formula, space group, system, functional, remark, absolute Seebeck coefficient S(T = 300 K) at doping level N = 1e+18 cm⁻³ [μV/K], absolute Seebeck coefficient S(T = 300 K) at doping level N = 1e+19 cm⁻³ [μV/K], absolute Seebeck coefficient S(T = 300 K) at doping level N = 1e+20 cm⁻³ [μV/K], absolute Seebeck coefficient S(T = 300 K) at doping level N = 1e+21 cm⁻³ [μV/K]
rhombohedral Mo2Sb2O11, #166, n-type carriers, HSE06+SOC, -, -542, -344, -149, -46
SrAl2H2, P-3m1, electrons, r2SCAN+SOC, "The undoped crystal's own electrons and holes change the coefficient by 10 μV/K or more up to 10²⁰ per cm³ at 300 K, up to 10²⁰ at 600 K and up to 10²¹ at 900 K, and the second set's often at heavier doping and lower temperature too. Those values hang on the overlap, and on giving electrons and holes the same relaxation time. r2SCAN can close a real gap. HSE06 gives these bands no gap", -18, -18, -20, -20
orthorhombic Sr4MgSi2N6, #70, n-type carriers, r2SCAN+SOC, -, -369, -182, -56, -41
zircon-type samarium arsenate, -, positive charge carriers (holes), DFT-HSE06, -, 777, 579, 381, 188